Calculated properties

## (101) surface of α-cristobalite SiO₂ with 4.9 Q³ silanols/nm², gain peak (mostly the antisymmetric C-H stretch of CH3 bonded to N) in the infrared difference spectrum (after less before, reacting groups only, field normal to the surface, 20 cm-1 line width) of the step O-SiMe3* + SiH(NMe2)3 → O-SiH(NMe2)2* + SiMe3(NMe2) (earlier: SiMe3(NMe2) binds at O-H and loses NMe2 as HNMe2), slab model with a cell area of 1.6 nm²
r2SCAN+rVV10 results
remark: such values missed their lab check in r2SCAN+rVV10; the product may have lower forms
harmonic normal-mode frequency: 3004 cm⁻¹